DFT results

Calculations on Cr2 H12 Ra3 [P-3m1] with r2SCAN yield a theoretical band gap of 3.09 eV.
With HSE06, we obtain for As2 Cu1 Na3 Rb2 [P63/mmc] a theoretical band gap of 0.83 eV.
Calculations on Ca1 K2 O10 Si4 [P-1] with HSE06 yield a theoretical band gap of 6.19 eV.
With HSE06, we obtain for KCaCuF6 [Imma] a theoretical band gap of 3.47 eV.
Calculations on Ge1 S1 Sc4 Te2 [P2/m] with r2SCAN yield a theoretical band gap of 0.00 eV.
With r2SCAN+rVV10, we obtain for Br2 Gd2 Pt1 [R-3m] a theoretical band gap of 0.00 eV.
Calculations on Br1 C2 Pu2 [C2/c] with HSE06 yield a theoretical band gap of 0.00 eV.
Calculations on NbV8Mo3 [P3m1] with r2SCAN yield a theoretical band gap of 0.00 eV.
Calculations on Mg2 O8 Pa1 Pu1 [Cmmm] with r2SCAN yield a theoretical band gap of 1.11 eV.
With HSE06, we obtain for Ba2 F7 La1 [P21/c] a theoretical band gap of 8.79 eV.
Calculations on Mn1 S4 Sc1 Zn1 [Imma] with HSE06 yield a theoretical band gap of 0.00 eV.
Calculations on HfGeS4 [Cmc21] with HSE06 yield a theoretical band gap of 1.51 eV.
With HSE06, we obtain for Pu4AsBr5 [C2/m] a theoretical band gap of 0.00 eV.
With HSE06, we obtain for Rb2NbSe3 [P-1] a theoretical band gap of 1.90 eV.
Calculations on Cl4 Na2 O2 Pu1 [C2/m] with HSE06 yield a theoretical band gap of 2.83 eV.
With HSE06, we obtain for La1 Mn1 O4 [P21/c] a theoretical band gap of 2.95 eV.
Calculations on La4 O11 Rh4 [Pm] with HSE06 yield a theoretical band gap of 0.48 eV.
With r2SCAN+U+rVV10, we obtain for double perovskite Cs2AgCrBr6 a theoretical band gap of 1.35 eV.
Calculations on Cl8 Rb2 Th1 [C2/m] with HSE06 yield a theoretical band gap of 4.35 eV.
Calculations on TlCaLaCl6 [P-31c] with HSE06 yield a theoretical band gap of 5.31 eV.
Calculations on Cs1 Pt1 S2 [Cmcm] with HSE06 yield a theoretical band gap of 0.79 eV.
Calculations on La3Pt2AuIn3 [P-62m] with r2SCAN yield a theoretical band gap of 0.00 eV.
Calculations on Co1 La1 N1 [P42/mmc] with HSE06 yield a theoretical band gap of 0.00 eV.
With r2SCAN, we obtain for InGaMoO6 [P42nm] a theoretical band gap of 1.43 eV.
With HSE06, we obtain for Br8 Pb1 Pu1 Tl2 [P2/m] a theoretical band gap of 0.85 eV.
With r2SCAN, we obtain for Pd3 Pt1 W2 [Pmm2] a theoretical band gap of 0.00 eV.
Calculations on Br1 Er1 O1 [P4/nmm] with r2SCAN+rVV10 (remark: 4f levels left out) yield a theoretical band gap of 4.85 eV.
With HSE06, we obtain for C6H4Cl3CsN2O3 [P21/m] a theoretical band gap of 4.45 eV.
With HSE06, we obtain for Ce1 Ge1 Mn2 N1 [Cmcm] a theoretical band gap of 0.00 eV.
With r2SCAN, we obtain for Au2 Mg4 Rh1 [R-3m] a theoretical band gap of 0.00 eV.
With HSE06, we obtain for Cs2Al(NO3)5 [P3121] a theoretical band gap of 5.06 eV.
With r2SCAN, we obtain for Mn1 S4 Zn3 [P-43m] a theoretical band gap of 2.38 eV.